- monoclinic Rb3U2NpTe6 [C2/m, monoclinic]: r²SCAN+rVV10 formation enthalpy -1.31 eV atom⁻¹
- Rb3La3PaSe8 [R-3m]: r²SCAN+rVV10 formation enthalpy -1.99 eV atom⁻¹
- orthorhombic YHf2NiCu2Al3 [Amm2, orthorhombic]: DFT (r2SCAN) formation enthalpy -0.51 eV atom⁻¹
- monoclinic RbIn2CrBr6 [P21/c, monoclinic]: r²SCAN+U+rVV10 formation enthalpy -1.07 eV atom⁻¹
- VCoP [P21/m]: DFT (r2SCAN) formation enthalpy -0.82 eV atom⁻¹
- triclinic K2VSeS2 [P-1, triclinic]: r²SCAN+rVV10 formation enthalpy -1.33 eV atom⁻¹
- orthorhombic ordered Ta0.5Nb0.5Au [Cmm2, orthorhombic]: DFT (r2SCAN) formation enthalpy -0.12 eV atom⁻¹
- tetragonal Ti2Pd5Cu [I4/mmm, tetragonal]: DFT (r2SCAN) formation enthalpy -0.52 eV atom⁻¹
- triclinic Tb6IrBr10 [P-1, triclinic]: r²SCAN+rVV10 formation enthalpy -1.88 eV atom⁻¹
- monoclinic Na2Ag2HfTe4 [C2/m, monoclinic]: r²SCAN+rVV10 formation enthalpy -0.72 eV atom⁻¹
- hexagonal ScZr2Zn6 [P6/mmm, hexagonal]: DFT (r2SCAN) formation enthalpy -0.37 eV atom⁻¹
- Na3Fe2S4 [Pnma]: DFT (r2SCAN) formation enthalpy -1.04 eV atom⁻¹
- triclinic TlAg2AuBr8 [P-1, triclinic]: r²SCAN+rVV10 formation enthalpy -0.39 eV atom⁻¹
- tetragonal Sc2Ru5AlSi2 [P4/mbm, tetragonal]: DFT (r2SCAN) formation enthalpy -0.75 eV atom⁻¹
- cubic HfZrIrPd [F-43m, cubic]: DFT (r2SCAN) formation enthalpy -0.80 eV atom⁻¹
- cubic RbPaS3 [Pm-3m, cubic]: r²SCAN+rVV10 formation enthalpy -1.80 eV atom⁻¹